{"compound": "product-side complex on the gas-phase ligand-exchange pathway from HfF4 + GeH4 to HfHF3 + GeH3F", "system": "spin singlet", "method": "PW6B95-D3(BJ)//ωB97X-D3(BJ)", "remark": "not checked against measurements", "enthalpy minus the summed enthalpies of the isolated reactants, all at 298 K [kJ/mol]": 99.4}
{"compound": "product-side complex on the gas-phase ligand-exchange pathway from Al(C2H5)F2 + Zn(C2H5)2 to Al(C2H5)2F + Zn(C2H5)F", "system": "spin singlet", "method": "PW6B95-D3(BJ)//ωB97X-D3(BJ)", "remark": "not checked against measurements", "enthalpy minus the summed enthalpies of the isolated reactants, all at 298 K [kJ/mol]": -97.5}
{"compound": "product complex of the gas-phase ligand exchange Nb(N(CH3)2)5 + BH3 → NbH(N(CH3)2)4 + BH2N(CH3)2", "system": "spin singlet", "method": "ωB97M-V//ωB97X-D3(BJ)", "remark": "not checked against measurements", "enthalpy minus the summed enthalpies of the isolated reactants, all at 298 K [kJ/mol]": -177.5}
{"compound": "the reactant complex of the gas-phase abstraction Nb(CH3O)5 + OH → Nb(CH3O)4(HCHO) + H2O", "system": "doublet", "method": "PBE0-D3(BJ)//ωB97X-D3(BJ)", "remark": "not checked against measurements", "enthalpy minus the summed enthalpies of the isolated reactants, all at 298 K [kJ/mol]": -85.8}
{"compound": "reactant complex of the gas-phase abstraction Rh(Me-amd)(CO)2 + F → Rh(CH3NC(CH2)NCH3)(CO)2 + HF", "system": "doublet; Me-amd: N,N'-dimethylacetamidinate", "method": "PW6B95-D3(BJ)//ωB97X-D3(BJ)", "remark": "not checked against measurements", "enthalpy minus the summed enthalpies of the isolated reactants, all at 298 K [kJ/mol]": -218.5}
{"compound": "the reactant complex of the gas-phase abstraction Sc(Me-amd)3 + H → Sc(CH3NC(CH3)NCH2)(Me-amd)2 + H2", "system": "doublet; Me-amd: N,N'-dimethylacetamidinate", "method": "ωB97M-V//ωB97X-D3(BJ)", "remark": "not checked against measurements", "enthalpy minus the summed enthalpies of the isolated reactants, all at 298 K [kJ/mol]": 0.9}
{"compound": "prereaction complex for the insertion WCl5(g) + GeH2(g) → W(GeH2Cl)Cl4(g)", "system": "calculated as a doublet", "method": "PBE0-D3(BJ)//ωB97X-D3(BJ)", "remark": "not checked against measurements; strong spin-orbit coupling is left out", "enthalpy minus the summed enthalpies of the isolated reactants, all at 298 K [kJ/mol]": -122.8}
{"compound": "the reactant complex of the gas-phase abstraction TiBr4 + GeH3 → TiBr3 + GeH3Br", "system": "doublet", "method": "PBE0-D3(BJ)//ωB97X-D3(BJ)", "remark": "not checked against measurements", "enthalpy minus the summed enthalpies of the isolated reactants, all at 298 K [kJ/mol]": -6.7}
{"compound": "reactant complex of the gas-phase protolysis Ni(acac)2 + HCOOH → Ni(HCOO)(acac) + Hacac", "system": "triplet; Hacac: acetylacetone (enol), acac: acetylacetonate", "method": "r²SCAN-D4//ωB97X-D3(BJ) (ωB97X-V for some structures)", "remark": "not checked against measurements; a ground state's spin is unsure", "enthalpy minus the summed enthalpies of the isolated reactants, all at 298 K [kJ/mol]": -84.6}
{"compound": "reactant complex of the gas-phase ligand exchange SnCl2 + Si(CH3)3(N(CH3)2) → Sn(N(CH3)2)Cl + SiCl(CH3)3", "system": "spin singlet", "method": "PW6B95-D3(BJ)//ωB97X-D3(BJ)", "remark": "not checked against measurements", "enthalpy minus the summed enthalpies of the isolated reactants, all at 298 K [kJ/mol]": -94.2}
{"compound": "the reactant complex of the gas-phase reaction Mo(MeCp)(CO)(NO) + SiH3NHSiH3 → MoH(N(SiH3)2)(MeCp)(CO)(NO)", "system": "singlet; second reactant: a molecular model of an imide bridge; surface modeled: silicon nitride", "method": "PBE0-D3(BJ)//ωB97X-D3(BJ)", "remark": "not checked against measurements", "enthalpy minus the summed enthalpies of the isolated reactants, all at 298 K [kJ/mol]": -168.5}
{"compound": "the product complex of the gas-phase abstraction Al(CH3CH(CH3)O)(CH3)2 + NH2 → Al(CH3C(CH3)O)(CH3)2 + NH3", "system": "doublet", "method": "PBE0-D3(BJ)//ωB97X-D3(BJ)", "remark": "not checked against measurements", "enthalpy minus the summed enthalpies of the isolated reactants, all at 298 K [kJ/mol]": -176.2}